Computed values

At the r²SCAN+SOC level, orthorhombic Al2Ga2P3As (space group Pmm2, no. 25) shows a theoretical smallest direct gap of 1.825 eV.

According to HSE, cubic ZnSr3N (space group Pm-3m, no. 221) (remark: doubtful: it includes the strain energy of another functional's geometry) has a formation energy of -0.3 eV per atom.

According to PET-OMAD-S (machine-learned potential), rhombohedral CdPt3 (space group R-3m, no. 166) has a highest zone-centre vibration of the computed cell of 188.1 cm⁻¹.

At the HSE level, tetragonal RbClF (space group I4/mmm, no. 139) (remark: without LO-TO splitting) shows a highest zone-center phonon frequency of 482 cm⁻¹.

At the HSE06+D3(BJ) level, rhombohedral Bi2SrO4 (space group R-3m, no. 166) shows a theoretical smallest direct gap of 3.655 eV.

According to r²SCAN, TlBiTe2 (space group R3m) has a lowest optical phonon at the zone centre (negative if imaginary) of 36.69 cm⁻¹.

At the GGA-PBEsol level, orthorhombic Pt3TaSc2 (space group Immm, no. 71) shows a density of states within about 0.2 eV of the Fermi level of 0.534 states/eV per atom, a shear modulus (Hill average) of 54.34 GPa, a Young's modulus (Hill average) of 147.2 GPa, a Poisson's ratio (Hill average) of 0.355, a longitudinal speed of sound in a polycrystal of 4.265 km/s and a transverse speed of sound in a polycrystal of 2.024 km/s.

According to r²SCAN, monoclinic PbSnK4Se2Te2 (space group Pm, no. 6) has a density of 3.674 g/cm³, a mean distance to the nearest neighbour of 2.967 Å, a lattice constant a of 9.303 Å, a lattice constant b of 4.525 Å, a lattice constant c of 9.855 Å and a β of the conventional cell of 102.7 °.